the reactant complex of the gas-phase reaction Ru(cymene) + Si(NH2)4 → RuH(NHSi(NH2)3)(cymene) (triplet; second reactant: a molecular model of an amino group; surface modeled: silicon nitride; cymene: p-cymene) was studied in ωB97X-D3(BJ), where its net charge of the first reactant fragment from Hirshfeld population analysis equals -0.10 e and its sum of atomic spin populations over the first reactant equals 1.91. Within rev-vdW-DF2, CH$_{3}$O-covered Ni/Si-terminated NiSi(010) (b < a < c setting) (slab area 1.16 × 10⁻¹⁴ cm² per cell) (remark: not checked against measurements; the surface itself rearranges; may be far too high, as forms that rebuild the surface were set aside) is found to have an adlayer formation energy per adsorbate at 10.4 nm⁻², from CH$_{4}$(g), H$_{2}$O(g) and H$_{2}$(g) of 0.43 eV. Arsenic replacing silicon (AsSi) in sinoite (disilicon dinitride oxide) was studied in HSE06 (remark: a charge may not be stable; the carriers may be the host's own; this method missed its lab check), where its minimum stable charge state equals -4 e. F⁻ attack on SiH$_{2}$(OH)–OSiH$_{3}$ (molecular model of hydrogen silsesquioxane) in water with cleavage of the Si–O bond (associative pathway, 3 additional explicit waters, etchant concentration 1 mol/L) was studied in ωB97M-V/C-PCM//B3LYP-D4 (remark: this method missed its lab check), where its free energy of the pre-reaction complex with respect to the isolated reactants at 25 °C equals 21.6 kJ mol⁻¹, its Gibbs free energy change at 25 °C from the separated reactants to transition state 1 (Si-F bond-forming step) equals 38.7 kJ mol⁻¹, its free energy ΔG of the reaction intermediate referenced to infinitely separated reactants (adduct, 25 °C) equals 15.7 kJ mol⁻¹ and its Gibbs energy ΔG of the post-reactive complex relative to the reactants at infinite separation (25 °C) equals 32.9 kJ mol⁻¹. Within r2SCAN+rVV10, the band of the twist of NH2 bonded to two Si (mixed with the Mo-N stretch of N bonded to Mo and Si; one mode per cell) at the reacting site after the step N-H* + MoCl5 → N-MoCl4* + HCl on β-Si$_{3}$N$_{4}$(0001) with NH$_{2}$ and NH coverages of 6.0 and 6.0 nm⁻² (computational cell 1.5 nm² in area) (remark: such values missed their lab check in r2SCAN+rVV10; the product may have lower forms) is found to have a ν̃_harm of 1135 cm^-1. an isolated Mo adatom at an Ag-alloyed close-packed step edge on Mo(110) (Ag in alternate edge sites) was studied in r2SCAN+rVV10 (remark: the adatom is metastable, as it's lower once it enters or rearranges the surface; the slab's magnetism may be an artefact; the added element's arrangement is assumed), where its relative energy of the lower-edge step site (terrace = 0) equals -0.684 eV. Within r2SCAN on r2SCAN+rVV10 geometries, the reaction Si-O + HF → Si-F + H-O of one molecule with one Si-O bond in amorphous organosilicate dielectric (SiCOH) averaging 0.33 methyl groups per silicon atom (simulated as Si$_{30}$C$_{10}$O$_{55}$H$_{30}$) (at one 1.63 Å bond selected for a low product energy, attacked Si coordinated by 3 O and 1 C, leaving O by 2 Si, Si–O–Si angle 151°) (remark: the same calculation in r2SCAN+rVV10 missed its lab check on reaction energies; the glass is a bond-switching model) is found to have a reaction energy relative to the gas-phase molecule and the pristine glass (negative = exothermic) of -0.92 eV. Within LDA on r2SCAN geometries, [001](010) slip in ZrSi$_{2}$ (zirconium disilicide) (space group Cmcm, #63) (glide-plane interlayer distance 1.54 Å, c the shortest and b the longest cell axis) (remark: not checked against measurements) is found to have an unstable stacking-fault energy, relaxed only along the normal of 2451 mJ/m². Within PBEsol, wurtzite AlN with Ca on 25% of the cation sites and Ta on 12.5% of the cation sites (stress-free, one quasi-random Al30Ca12Ta6N48 cell, lowest unconstrained path found for polarization reversal in 48 formula units) (remark: not checked against measurements) is found to have an activation barrier for ferroelectric switching of 50.3 meV per formula unit. CuZrSi (space group Pnma, #62) (r2SCAN-optimized geometry with lattice parameters b < a < c) was studied in r2SCAN + Boltzmann transport with a constant mean free path (remark: not checked against measurements), where its transverse orbital magnetoresistance Δρ/ρ at Bλ = 100 T nm (averaged over three axes) equals 1.5 %, its transverse orbital magnetoresistance Δρ/ρ at Bλ = 1000 T nm (averaged over three axes) equals 44 %, its longitudinal orbital magnetoresistance Δρ/ρ at Bℓ = 100 T nm, averaged over three axes equals 1.0 % and its longitudinal orbital magnetoresistance Δρ/ρ at Bℓ = 1000 T nm, averaged over three axes equals 26 %. Within optB88-vdW//r2SCAN+rVV10, the reaction SiMe(NMe2)3 → SiC7H21N3(H)* (in which the surface's O-H bond parts, with what it took from the surface in brackets; SiMe(NMe2)3 = tris(dimethylamino)(methyl)silane) on amorphous SiO$_{2}$ with 4.1 OH/nm² (1.45 nm² of surface per supercell) (remark: r2SCAN+rVV10 missed its lab check on barriers; one patch of a glass that a learned potential made; the adsorbed and transition states count from slightly different forms of the surface; the reference surface relaxed to a lower form; the slab has a lower form) is found to have an activation energy from the adsorbed state of 0.21 eV. Within HSE06 on r2SCAN geometries, an O atom (neighbours Ga at 1.81 Å (which has 3 O), Zn at 1.95 Å (4 O), In at 2.03 Å (5 O); 2.79 Å from the defect) at an O vacancy (charge +1; the missing O was bonded to 2 Ga and 1 Zn; nearest metals Ga at 1.9 Å, Zn at 2.6 Å, Ga at 2.9 Å, Zn at 3.1 Å and Zn at 3.2 Å) in In-Ga-Zn oxide (amorphous, 1:1:2 metal atomic ratio) (remark: a learned potential made the glass; this form is never the stable one in HSE06) is found to have a s contribution to the local spin moment in the PAW sphere of 0.006 electrons and an α minus β p-electron population in the atom's PAW sphere of 0.050 electrons. the Ga$_{2}$S$_{3}$ analogue of monolayer α-In$_{2}$Se$_{3}$ (ε$_{xx}$ = ε$_{yy}$ = +1%, geometry optimized from a polar structure, bottom metal CN = 4, top metal CN = 6) was studied in r2SCAN (remark: not checked against measurements), where its computed bandgap energy equals 2.14 eV. wurtzite AlN alloyed with Sc at 8.33% of the cation sites (Al$_{44}$Sc$_{4}$N$_{48}$ SQS (one configuration), (0001) film strained biaxially by +1%, homogeneous +P to -P or reverse switching through the layered hexagonal structure) was studied in LDA, where its P$_{s}$ = ΔP/2 along the c axis equals 124.6 μC/cm2. A Br atom (bonded to Ge of the surface) of reacted HBr (split into Br (on Ge) and H (on Ge)) on bare (100)-oriented germanium surface with asymmetric dimers in a primitive (2×2) pattern (adsorbed at an areal density of 0.78/nm²) was studied in PBEsol ΔSCF on r2SCAN+rVV10 geometries (remark: not checked against measurements; other products may be lower), where its Br 3d5/2 binding energy shift relative to Br bonded to H in gas-phase HBr equals -3.94 eV. The reaction EtOH → C2H5O* + H* (by C-H scission, with further changes of bonds; EtOH = ethanol) on bare C54 TiSi$_{2}$(001) surface (1.57 nm² of surface per supercell) was studied in r2SCAN+rVV10 (remark: not checked against measurements; other bonds change too; the slab has a lower form), where its reaction energy with the products still adsorbed, referenced to the separated reactants equals -0.27 eV. interstitial O at the coincidence interface of B20 CoSi(001) with two sheets of graphene (solute coverage of one atom per 0.77 nm², surface unit cells matched 4:15, relative rotation 15°, 0.8% and -3% strain on graphene) was studied in rev-vdW-DF2 (remark: not checked against measurements; an idealized interface, with no sites tried inside the graphene; the interface was relaxed in a higher electronic state), where its ΔE$_{seg}$ for the preferred segregation site, vs an interstitial site in bulk CoSi (<0 = bound) equals -3.44 eV. Sc substituting for Cd at the (111) coherent twin boundary in CdTe (cadmium telluride) (space group F$\bar{4}$3m, #216) (rotation twin, q = +1) was studied in HSE06 on r2SCAN geometries (remark: not checked against measurements), where its dopant segregation energy at the site closest to the fault plane, taken from the side of the polar fault with the lower dopant energy, negative values meaning segregation is favored equals -0.010 eV. Within r2SCAN on r2SCAN+rVV10 geometries, a C atom (bonded to 3 F and C; C-F 1.33 to 1.38 Å, C-C 1.51 Å) of intact adsorbed hexafluoroacetylacetone (enol) on amorphous HfO$_{2}$ with 6.7 OH groups/nm² (adsorbed at an areal density of 0.84/nm²) (remark: one small patch, and a learned potential made the glass; at best metastable, as a reacted form is lower; a bond of the surface opens) is found to have a ground-state partial charge on C from Bader analysis of 1.78 e. Within r2SCAN+rVV10, vacancy–substitutional complex V_Te–Cr_Mo in a freestanding 2H-MoTe$_{2}$ sheet (remark: such values missed their lab check) is found to have a charge-state transition level (−/2−) referenced to the VBM of 1.28 eV, a charge-state transition level (−/2−) under the CBM of -0.11 eV and a (-1/-2) charge transition level relative to the vacuum level of -3.79 eV. Within scalar-relativistic CCSD(T), an isolated neutral V–Nb atom pair (lowest electronic state found, classical scattering, repulsive part of the potential, vs. center-of-mass energy) (remark: not checked against measurements; less sure, as one determinant describes the pair poorly) is found to have a transport cross section at 300 eV of 2.35 Å², a transport cross section at 1000 eV of 1.33 Å² and a transport cross section at 3000 eV of 0.670 Å². Within optB88-vdW//rev-vdW-DF2, the elementary step CH$_{3}$C(C)CH* → CH$_{3}$CC* + CH* on Al-terminated γ-phase TiAl(110) (remark: the same calculation in rev-vdW-DF2 missed its lab check) is found to have a forward activation barrier from the adsorbed reactant of 0.52 eV. An O atom (bonded to 1 In, 1 Ga and 1 Zn; 3.62 Å from the defect) at interstitial H (charge -1; as H on metal; nearest metals In at 1.8 Å, Ga at 3.0 Å, Ga at 3.0 Å, In at 3.0 Å and Zn at 3.1 Å) in amorphous InGaZnO4 of low density (4.75 g/cm³) was studied in r2SCAN (remark: such values missed their lab check; a learned potential made the glass; usually not the lowest form at this charge), where its ¹⁷O quadrupolar coupling constant C_Q equals -4.31 MHz and its quadrupolar asymmetry parameter η$_{Q}$ equals 0.89. the aqueous cleavage of the Hf-O bond of Hf(OH)3-OTi(OH)3 (a cluster model of doped or mixed HfO2) by HCl (3 more waters included explicitly, 1 mol dm⁻³ etchant with its components already associated, metal first takes up the new ligand) was studied in ωB97M-V/SMD//B3LYP-D4 (remark: this method missed its lab check; includes the metal's uptake of water; the metal may hold too few waters; forms with a further bridge, which can be much lower, were left out), where its reactant complex (RC) electronic energy relative to infinitely separated reactants equals -157.7 kJ mol⁻¹, its TS1 electronic energy relative to the free reactants (Hf-Cl bond forms) equals -126.7 kJ mol⁻¹, its electronic energy change from the separated reactants to the first intermediate (metal bearing a new group other than water, bond still intact) equals -162.7 kJ mol⁻¹, its electronic energy ΔE of the second TS (transfer of H) measured from the separated reactants equals -107.0 kJ mol⁻¹, its second-intermediate electronic energy (bond not yet cleaved, incoming non-water group coordinated to the metal, zero at infinitely separated reactants) equals -139.1 kJ mol⁻¹ and its electronic energy of the third transition state (Hf–O bond breaking) with respect to the separated reactants equals -82.6 kJ mol⁻¹.